{"compound": "TiRuO4", "space_group": "Pmn21", "system": "-2.25% uniaxial strain along [001], other dimensions held", "method": "MACE-MPA-0 (machine-learned potential)", "total energy per atom referenced to zero strain [meV atom⁻¹]": 4.485, "uniaxial stress (+ tensile, − compressive) [GPa]": -5.760}
{"compound": "Na₂CaOF₂", "space_group": "P4/mmm", "system": "(001) in-plane biaxial strain of +1%, no out-of-plane cell relaxation", "method": "PBEsol", "total energy per atom referenced to zero strain [meV atom⁻¹]": 0.722, "mean in-plane normal stress in the tension-positive convention [GPa]": 1.070}
{"compound": "Al6Se5S", "system": "sheet, +1% biaxial strain in its plane", "method": "PBEsol", "total energy per atom referenced to zero strain [meV atom⁻¹]": 1.442, "average in-plane stress (tensile positive) [N/m]": 0.925}
{"compound": "MgZnO2", "space_group": "R-3m", "system": "-1% uniaxial strain along [1-100]", "method": "PET-OMAD-S (machine-learned potential)", "total energy per atom referenced to zero strain [meV atom⁻¹]": 0.744, "uniaxial stress (+ tensile, − compressive) [GPa]": -2.539}
{"compound": "GeSi₃", "space_group": "Pmn2₁", "system": "-1.5% biaxial strain parallel to (010)", "method": "SevenNet-l3i5 (machine-learned potential)", "total energy per atom referenced to zero strain [meV atom⁻¹]": 4.881, "mean in-plane normal stress in the tension-positive convention [GPa]": -2.479}
{"compound": "karelianite (V₂O₃)", "system": "uniaxially strained by +1% along [1-100]", "method": "PET-OMat-S (machine-learned potential)", "total energy per atom referenced to zero strain [meV atom⁻¹]": 0.619, "uniaxial stress (+ tensile, − compressive) [GPa]": 1.800}
{"compound": "SnSi5Ge6", "space_group": "Cm", "system": "+2.4% uniaxial strain along [100]", "method": "PET-OMAD-S (machine-learned potential)", "total energy per atom referenced to zero strain [meV atom⁻¹]": 4.395, "uniaxial stress (+ tensile, − compressive) [GPa]": 2.679}
{"compound": "In₂Al₃N₅", "space_group": "R3m", "system": "+1% biaxial strain parallel to (0001)", "method": "PET-MAD-S 1.6+D3(BJ) (machine-learned potential)", "total energy per atom referenced to zero strain [meV atom⁻¹]": 3.153, "mean in-plane normal stress in the tension-positive convention [GPa]": 3.902}
{"compound": "ZrCo2", "space_group": "Fd-3m", "system": "+1.5% biaxial strain in the (001) plane, other dimensions held", "method": "EAM (force field)", "total energy per atom referenced to zero strain [meV atom⁻¹]": 6.654, "mean in-plane normal stress in the tension-positive convention [GPa]": 4.934}
{"compound": "W₃MoS₈", "space_group": "Imm2", "system": "-2% biaxial strain parallel to (010)", "method": "GFN1-xTB (tight binding)", "total energy per atom referenced to zero strain [meV atom⁻¹]": 10.02, "mean in-plane normal stress in the tension-positive convention [GPa]": -4.825}
{"compound": "TiTaCo₆", "space_group": "P4/mmm", "system": "uniaxially strained by +1% along [100]", "method": "EAM (force field)", "total energy per atom referenced to zero strain [meV atom⁻¹]": 0.407, "uniaxial stress (+ tensile, − compressive) [GPa]": 1.049}
{"compound": "YScInN₃", "space_group": "P3m1", "system": "+0.8% biaxial strain parallel to (10-10)", "method": "PET-OMat-S (machine-learned potential)", "total energy per atom referenced to zero strain [meV atom⁻¹]": 1.645, "mean in-plane normal stress in the tension-positive convention [GPa]": 2.507}
{"compound": "Li₂H₆SeSO₁₀", "space_group": "P1", "system": "+1.6% biaxial strain parallel to (010)", "method": "PBEsol", "total energy per atom referenced to zero strain [meV atom⁻¹]": 0.791, "mean in-plane normal stress in the tension-positive convention [GPa]": 0.827}
{"compound": "FePt₃", "space_group": "P4/mmm", "system": "+1% biaxial strain parallel to (001)", "method": "SevenNet-l3i5 (machine-learned potential)", "total energy per atom referenced to zero strain [meV atom⁻¹]": 2.964, "mean in-plane normal stress in the tension-positive convention [GPa]": 3.118}
{"compound": "rhombohedral graphite (C)", "space_group": "R-3m", "system": "+1% biaxial strain in the (0001) plane", "method": "r²SCAN+rVV10", "total energy per atom referenced to zero strain [meV atom⁻¹]": 6.647, "mean in-plane normal stress in the tension-positive convention [GPa]": 12.25}
{"compound": "Ge3Sb2S3Te3", "space_group": "Cm", "system": "+1.5% biaxial strain in the (100) plane, other dimensions held", "method": "SevenNet-l3i5 (machine-learned potential)", "total energy per atom referenced to zero strain [meV atom⁻¹]": 2.286, "mean in-plane normal stress in the tension-positive convention [GPa]": 0.816}
{"compound": "TiVO₄", "space_group": "P-42₁m", "system": "-1.5% biaxial strain parallel to (100)", "method": "MACE-MPA-0 (machine-learned potential)", "total energy per atom referenced to zero strain [meV atom⁻¹]": 4.145, "mean in-plane normal stress in the tension-positive convention [GPa]": -4.134}
{"compound": "MnP-type NiGe", "system": "uniaxially strained by +1.6% along [100]", "method": "PET-MAD-S 1.6 (machine-learned potential)", "total energy per atom referenced to zero strain [meV atom⁻¹]": 0.878, "uniaxial stress (+ tensile, − compressive) [GPa]": 1.329}
{"compound": "SnGe₇Si₄", "space_group": "P3m1", "system": "+1% biaxial strain parallel to (0001)", "method": "PET-MAD-S 1.6 (machine-learned potential)", "total energy per atom referenced to zero strain [meV atom⁻¹]": 2.195, "mean in-plane normal stress in the tension-positive convention [GPa]": 1.525}
{"compound": "Zr₂Al₃C₄", "space_group": "P6₃/mmc", "system": "uniaxially strained by -1% along [11-20]", "method": "MACE-MPA-0 (machine-learned potential)", "total energy per atom referenced to zero strain [meV atom⁻¹]": 1.352, "uniaxial stress (+ tensile, − compressive) [GPa]": -3.627}
{"compound": "SiO2", "space_group": "Ima2", "system": "+1% uniaxial strain along [100]", "method": "non-SCC DFTB (tight binding)", "total energy per atom referenced to zero strain [meV atom⁻¹]": 0.202, "uniaxial stress (+ tensile, − compressive) [GPa]": 0.415}
{"compound": "InGa₂P₃", "space_group": "Imm2", "system": "+1% biaxial strain parallel to (001)", "method": "GFN1-xTB (tight binding)", "total energy per atom referenced to zero strain [meV atom⁻¹]": 1.440, "mean in-plane normal stress in the tension-positive convention [GPa]": 0.993}
{"compound": "Cd₂Bi₂S₄IBr", "space_group": "Cm", "system": "+2.4% biaxial strain parallel to (001)", "method": "PET-OMAD-S (machine-learned potential)", "total energy per atom referenced to zero strain [meV atom⁻¹]": 5.499, "mean in-plane normal stress in the tension-positive convention [GPa]": 1.396}
{"compound": "ZnIn2S4", "system": "sheet, +2.4% biaxial strain in its plane", "method": "PET-MAD-S 1.6 (machine-learned potential)", "total energy per atom referenced to zero strain [meV atom⁻¹]": 12.28, "average in-plane stress (tensile positive) [N/m]": 4.130}
{"compound": "CoBr₂", "system": "sheet, +2.4% uniaxial strain along the shortest lattice vector", "method": "PET-OMat-S (machine-learned potential)", "total energy per atom referenced to zero strain [meV atom⁻¹]": 2.267, "2D uniaxial stress σ (positive in tension) [N/m]": 0.726}
{"compound": "Sn7Si", "space_group": "P3m1", "system": "+0.75% biaxial strain in the (10-10) plane", "method": "PBEsol", "total energy per atom referenced to zero strain [meV atom⁻¹]": 0.981, "mean in-plane normal stress in the tension-positive convention [GPa]": 0.650}
{"compound": "AlIn₂GaO₆", "space_group": "R3", "system": "-1.5% biaxial strain parallel to (0001)", "method": "PBEsol", "total energy per atom referenced to zero strain [meV atom⁻¹]": 6.266, "mean in-plane normal stress in the tension-positive convention [GPa]": -6.147}
{"compound": "FeCo₂Ni", "space_group": "P4/mmm", "system": "+1.2% biaxial strain parallel to (001)", "method": "EAM (force field)", "total energy per atom referenced to zero strain [meV atom⁻¹]": 0.802, "mean in-plane normal stress in the tension-positive convention [GPa]": 0.882}
{"compound": "InGa3As2Sb2", "space_group": "Pm", "system": "-3% biaxial strain in the (001) plane, other dimensions held", "method": "PET-OMat-S (machine-learned potential)", "total energy per atom referenced to zero strain [meV atom⁻¹]": 19.19, "mean in-plane normal stress in the tension-positive convention [GPa]": -3.816}
{"compound": "Ta₂O₅", "space_group": "Pmmn", "system": "-2.4% biaxial strain parallel to (001)", "method": "PBEsol", "total energy per atom referenced to zero strain [meV atom⁻¹]": 25.48, "mean in-plane normal stress in the tension-positive convention [GPa]": -11.78}
{"compound": "Bi4NO4Br", "space_group": "C2/m", "system": "-1.5% uniaxial strain along [010]", "method": "PBE", "total energy per atom referenced to zero strain [meV atom⁻¹]": 1.558, "uniaxial stress (+ tensile, − compressive) [GPa]": -1.700}
{"compound": "hexagonal WO₃", "space_group": "P6/mmm", "system": "uniaxially strained by +2% along [1-100]", "method": "PET-OMAD-S (machine-learned potential)", "total energy per atom referenced to zero strain [meV atom⁻¹]": 6.400, "uniaxial stress (+ tensile, − compressive) [GPa]": 6.811}